AgHf₂Pd₃ (P4mm, no. 99), neutral hafnium-on-palladium antisite defect (next to 1 Ag, 5 Hf and 4 Pd), 24 atoms/cell by r²SCAN → DOS within ~0.4 eV of EF 0.483 states/eV per atom
Ir₃MoTa₂ (Pmc2₁, no. 26) by LAK (remark: doubtful: it includes the strain energy of another functional's geometry) → mixing energy relative to MoIr and TaIr in the Pmma structure -32.96 meV per atom
Al₃Ce₂Ni₂Si₅ (Cm, no. 8) by GGA-PBEsol (remark: doubtful: the average over energy may be far from the value at the Fermi level itself, and can even change the other way) → DOS within ~0.4 eV of EF 0.932 states/eV per atom
PtRhScSn (I-4m2, no. 119), (100) facet, d_slab = 8.4 Å by r2SCAN+D3(BJ) → WF 4.0 eV
HfZr2TiMo2O12 (P1) by SCAN+rVV10 → maximum spin magnetic moment on a single atom 1.677 Bohr magnetons
AlAu₂Ti₅ (I4/mmm, no. 139), (100) facet, d_slab = 6.0 Å by GGA-PBEsol → surface energy γ 1.9 J m⁻²
Ga₂SiTe (I-42d, no. 122) by HSE → harmonic mean of the directional hole effective masses 0.177 m₀
FH₂K₃ (Immm, no. 71) by HSE → volume per atom 21 Å³ per atom
BaBi₂Mn₂ (I4/mmm, no. 139), (101) facet, d_slab = 8.6 Å by PBEsol+DMFT (remark: not the ground state) → largest local d moment surviving at long times in the paramagnet 3.785 Bohr magnetons, largest equal-time local magnetic moment of any d shell 3.874 Bohr magnetons
Ga7Te10 (R32), Ti substituting for Te (site 4 of 5), 1 in 20 by PBEsol+DMFT → largest local d moment surviving at long times in the paramagnet 0.189 Bohr magnetons, largest equal-time local magnetic moment of any d shell 1.453 Bohr magnetons
C₅Ta₃TiV (R3m, no. 160) by HSE03 → DOS within ~0.4 eV of EF 0.289 states/eV per atom
BaPtSn₃ (I4mm, no. 107), neutral platinum monovacancy, 25 atoms/cell by GGA-PBEsol → DOS within ~0.4 eV of EF 0.370 states/eV per atom
HfS₆Zr₂ (P-31m, no. 162), 2D form, 2-layer slab by HSEsol → CBM depth below vacuum 5.2 eV
Sc₃SiTe₂ (C2/m, no. 12), zinc-on-silicon substitution, 1 in every 6 substituted by r²SCAN → DOS within ~0.4 eV of EF 0.420 states/eV per atom
ScTiPd2 (P4/mmm), (110) surface, 8.9 Å film by GGA-PBEsol → WF 3.8 eV
ordered Cs₀.₅Rb₀.₅MnBr₃ (P-6m2, no. 187) by WC (remark: not the ground state) → electron band mass 1.33 m₀